Within DFT (PBE), monoclinic ordered InSe<sub>0.25</sub>S<sub>0.75</sub> (Pm) is found to have a volume of 26.8 Å³/atom. Within revPBE, Sn<sub>Ga</sub> (next to 1 As and 3 P) in trigonal Ga<sub>3</sub>PAsSb (P3m1) (on 1 of 12 sublattice sites) (remark: doubtful) is found to have a net spin moment of the cell of 0.216 μB and a largest spin moment on one atom of 0.021 μB. Within DFT (PBEsol), the (11-20) face of layered alpha-LiAlO<sub>2</sub> (slab thickness = 5.6 Å) is found to have an electron affinity of 2.46 eV. HfSn2S5Se (Cm) was studied in PBE+D3(BJ), where its lattice constant a equals 19.13 Å, its lattice constant b equals 3.666 Å, its lattice constant c equals 5.879 Å, its density equals 5.278 g/cm³, its mean distance to the nearest neighbour equals 2.569 Å and its β of the conventional cell equals 91.11 °. The (0 0 1) face of rock-salt BaO (Fm-3m) (slab thickness = 11.2 Å) was studied in LAK (remark: doubtful: it includes the strain energy of another functional's geometry), where its surface energy equals 0.38 J/m2. Within rSCAN, a 2D slab of tetragonal SnCuS<sub>2</sub> (P4mm) (2-layer) (remark: doubtful) is found to have a work function of 4.48 eV. Within RPBE, V<sub>Sb</sub><sup>0</sup> (next to 4 Ga) in orthorhombic ordered In<sub>0.25</sub>Ga<sub>0.75</sub>Sb (Amm2) (relative to the pure elements, supercell of 32 atoms) (remark: doubtful: it includes the strain energy of another functional's geometry) is found to have a defect formation energy of 2.63 eV. Within LAK, Al6P3As2Sb (C2) (remark: doubtful: it includes the strain energy of another functional's geometry) is found to have an energy of formation of -0.57 eV/atom. The (1 0 0) face of monoclinic ordered W<sub>0.5</sub>Mo<sub>0.5</sub>GeSi (C2/m) (slab thickness = 4.0 Å) was studied in DFT (PBE), where its surface energy equals 1.68 J/m2. Within PET-OMat-S+D3(BJ) (machine-learned potential), 1T-HfS<sub>2</sub> (P-3m1) is found to have a volume of 21.5 Å³/atom. Within DFT (PBEsol), trigonal ordered W<sub>0.5</sub>Mo<sub>0.5</sub>N (P3m1) is found to have a lattice constant a of 2.904 Å, a lattice constant c of 6.310 Å, a density of 11.09 g/cm³, a mean distance to the nearest neighbour of 1.978 Å and a shortest distance between two atoms of 1.968 Å. The (0 0 1) face of monoclinic Ag<sub>2</sub>CuAl<sub>2</sub> (C2/m) (slab thickness = 9.3 Å) was studied in EAM (force field), where its surface energy equals 1.21 J/m2. Within DFT (PBEsol), the (11-20) face of rhombohedral Ba<sub>2</sub>OS (R-3m) (slab thickness = 6.2 Å) is found to have an ionization energy of 3.61 eV. Within PW91, α-quartz GeO2 (P3221) is found to have a calculated band gap of 3.43 eV. Experimentally, it has a band gap of 6.6 eV (hexagonal, quartz type). A 2D slab of monoclinic ZrSnS<sub>2</sub>Se<sub>2</sub> (P2/m) (3-layer) was studied in PBE+D3(BJ), where its work function equals 6.08 eV. triclinic Hf<sub>3</sub>Ta<sub>3</sub>BC<sub>5</sub> (P1) was studied in DFT (PBE), where its density of states within about 0.4 eV of the Fermi level equals 0.259 states/eV per atom. The (1 1 1) face of cubic Co<sub>3</sub>Al (Pm-3m) (slab thickness = 6.1 Å) was studied in DFT (PBEsol), where its density of states within about 0.2 eV of the Fermi level equals 1.415 states/eV per atom, its spin polarisation near the Fermi level equals -74.55 % and its largest spin moment on one atom equals 1.553 μB. Within HSE06 hybrid DFT, cubic CsPbCl3 (Pm-3m) is found to have a calculated band gap of 2.89 eV. Sb<sub>Te</sub> in trigonal HfSTe (P3m1) (on 1 of 9 sublattice sites) was studied in optB88-vdW, where its density of states within about 0.4 eV of the Fermi level equals 0.248 states/eV per atom. Within optB86b-vdW, the (1 0 0) face of rutile TiO<sub>2</sub> (slab thickness = 11.5 Å) (remark: doubtful: it includes the strain energy of another functional's geometry) is found to have a surface energy of 1.08 J/m2. As measured, TiO2 (rutile, P42/mnm) has a mean surface energy of 2.2 J/m² (anhydrous surface). WGeSi (Cm) was studied in r2SCAN meta-GGA, where its density of states within about 0.4 eV of the Fermi level equals 0.151 states/eV per atom. V<sub>S</sub><sup>0</sup> (site 4 of 4) in monoclinic WSSe (Pm) (relative to the pure elements, supercell of 24 atoms) was studied in MACE-MPA-0 (machine-learned potential) (remark: doubtful: it includes the strain energy of another functional's geometry), where its defect formation energy equals 2.93 eV. The (0 1 0) face of orthorhombic LuScAlN<sub>3</sub> (Imm2) (slab thickness = 6.8 Å) was studied in DFT (PBE) (remark: doubtful: it includes the strain energy of another functional's geometry), where its surface energy equals 0.98 J/m2. Ga2O3 (R-3) was studied in HSE03, where its calculated band gap equals 4.26 eV. Experimentally, Ga2O3 (β, C2/m) has a band gap of 4.8 eV (298 K).